First-principles data

LAK on r2SCAN geometries gives an H atom (neighbours In at 1.85 Å (which has 4 O), In at 2.12 Å (5 O), In at 2.25 Å (5 O); nearest O at 2.56 and 2.58 Å) at an O vacancy holding two H (charge 0; as two H on metals; the missing O was bonded to 3 In; nearest metals In at 2.0 Å, In at 2.1 Å, In at 2.2 Å, In at 3.3 Å and Zn at 3.3 Å) in amorphous In-Zn-O with In:Zn = 5:1 (remark: such values missed their lab check, which had only other elements; a learned potential made the glass) a NQCC C_Q for ²H of 0.054 MHz and a quadrupolar asymmetry of 0.38. RPBE//r2SCAN+rVV10 predicts that the etch reaction 1/2 Cu2O(s) + HCl(g) + 2 PMe3(g) → CuCl(PMe3)2(g) + 0.5 H2O(g) of bulk solid phase of Cu₂O (space group Pn-3m) (remark: only r2SCAN+rVV10 has a lab check's verdict) has an energy change of the overall reaction per etched atom of -1.62 eV. ωB97X-D3(BJ) gives the product complex of the gas-phase protolysis Pt(CH3)3Cp + HI → Pt(CH3)3I + CpH (singlet) a r(Pt–C) of the scissile bond of 2.52 Å, a Mayer bond order of the reaction's scissile Pt–C bond of 0.46, a r(H–I) of the scissile bond of 5.35 Å, a Mayer bond order of the reaction's scissile H–I bond of 0.00, a Pt–I separation for the bond created by the reaction of 2.66 Å and a Mayer bond order for the platinum–iodine bond established in the course of the reaction of 0.71. r2SCAN+rVV10//rev-vdW-DF2 gives (CH₃)₃CNH₂ adsorbed at Ir(111) with 2.5 nm⁻² of pre-adsorbed Me-amd (1.61 nm² cell, Me-amd: N,N'-dimethylacetamidinate) (remark: the same calculation in rev-vdW-DF2 missed its lab check on clean surfaces) an adsorption energy ΔE_ads (exothermic negative) of -1.25 eV. r2SCAN+rVV10 gives sphalerite-type GaN with Be and Ti occupying 12.5% and 12.5% of the cation sublattice, respectively (zero pressure, one Ga₃₆Be₆Ti₆N₄₈ SQS) (remark: the same calculation in HSE06 missed its lab check) a calculated energy band gap (counting any defect levels) of 2.45 eV. r2SCAN+rVV10 predicts that the ligand transfer O* + WOF4 → O-WOF3* + F*, which hands F to a top Mo atom (originally bonded to 6 O) on bare α-MoO3(010) (1.29 nm² cell) (remark: the slab may be too thin) has a ZPE correction to the activation energy from the adsorbed state of 0.01 eV, a zero-point energy correction to the transition-state energy, relative to the separated reactants of 0.03 eV, a ZPE correction to the adsorption energy before reaction of 0.03 eV and a reaction ZPE change, ΔZPE_rxn (product minus separated reactants) of 0.04 eV. HSE06 hybrid DFT predicts that an O vacancy near an interface of the HfO₂/SiO₂/Si(001) stack (a-HfO₂ region, 0.9 Å from interface 3 (second interface of SiO₂ with HfO₂), 2-fold Hf, 1-fold Si coordinated) (remark: one site in one model; this method missed its lab check) has a Fermi-contact term A_iso for Si-29, atom of highest spin density, q = +1 of -961.8 MHz. optB88-vdW//rev-vdW-DF2 predicts that SiH₃SiH₂ on the Si-precovered (14.5 atoms nm⁻²), Si-terminated tetragonal WSi₂(112) surface (simulation cell of 1.24 nm² in the surface plane) (remark: the same calculation in rev-vdW-DF2 missed its lab check on clean surfaces; an adsorbed state may be short-lived; the search may have missed a lower arrangement of the layer) has a formation energy ΔEf with respect to gaseous SiH₄ and H₂ of -1.05 eV and a change in E_ads with respect to the pristine surface (positive = less strongly bound) of -0.07 eV. DD-r2SCAN predicts that Sn replacing Zn (Sn_Zn) in sphalerite zinc selenide (total magnetic moment 1 μB for q = +1 and 0 μB for q = 0) (remark: such values missed their lab check) has a Franck–Condon relaxation energy in charge state +1 after a vertical transition from charge state 0 of 0.42 eV, a Huang–Rhys factor S for relaxation in charge state +1 from the geometry of charge state 0 of 21, an effective phonon energy ħΩ in charge state +1, along the +1/0 configuration coordinate of 18 meV, a Franck–Condon relaxation energy in charge state 0 after a vertical transition from charge state +1 of 0.44 eV, a Huang–Rhys factor S for relaxation in charge state 0 from the geometry of charge state +1 of 23 and an effective phonon energy ħΩ in charge state 0, along the +1/0 configuration coordinate of 18 meV. HSE06+D3(BJ)//r2SCAN+rVV10 gives the In_6 cluster supported on bare rutile TiO₂(110) (best structure from the search, no reaction with the substrate) (remark: the same calculation in r2SCAN+rVV10 missed its lab check; a larger cell may hold a lower, longer shape; the program warned about an electronic state; depends on the slab's thickness; the flat form isn't level) a per-atom dissociation energy of the supported cluster into isolated adatoms of -0.23 eV, a cohesive energy per atom of the adsorbed cluster, including its bonding to the surface, vs. free atoms (positive = bound) of 2.16 eV and an energy required to break up into separate 4- and 2-atom clusters on the surface of -0.70 eV. optB88-vdW//rev-vdW-DF2 gives N(CH₃)₂ on the Ni/Si-terminated NiSi(010) surface (b < a < c setting) (remark: the same calculation in rev-vdW-DF2 missed its lab check) a formation energy w.r.t. CH₄(g) + NH₃(g) + H₂(g) of 0.63 eV. r2SCAN meta-GGA gives tungsten carbide (space group P6̄m2) (WC structure, sheared on the (101̄0) plane in the [0001] direction, all other stresses zero) a relative volume change at 15.1% shear strain of 2.0 % and a relative volume change at 17.5% shear strain of 2.7 %.